We ran PBEsol on r²SCAN+rVV10 geometries on a slab model of the orthorhombic Pca21 HfO2 (111) surface (free-standing, 5 cation layers) (c-axis polarization, per 45 Å² cell: 2 extra OH⁻ on the positive side, 2 extra H⁺ on the negative side) (remark: not checked against measurements; includes the effect of the field from its faces' net charge) and found that its excess energy per surface area (mean of both faces, relative to the crystal and free H2O at 0 K) is 0.765 J/m², its energy relative to the bulk monoclinic (P21/c) phase and free H2O at 0 K is 274.3 meV per cation and its energy change from the bare film (per pair of charges put on the faces, taking up H2O, negative if favorable) is -1.843 eV.
When a slab model of the orthorhombic Pca21 ZrO2 (101) surface (free-standing, 8 cation layers) (polar axis ∥ c, 3 (O → NH)/37 Å² on each face, +/− faces defined by as-cut P) is calculated with PBEsol on r²SCAN+rVV10 geometries (remark: not checked against measurements; the film left that phase as it relaxed, and what it became depends on the search), the excess energy per surface area (mean of both faces, relative to the crystal and free NH3 and H2O at 0 K) is 2.757 J/m², the energy relative to the bulk monoclinic (P21/c) phase and free NH3 and H2O at 0 K is 849.9 meV per cation and the energy change from the bare film (per O replaced by NH, taking up NH3 and giving off H2O, negative if favorable) is 0.751 eV.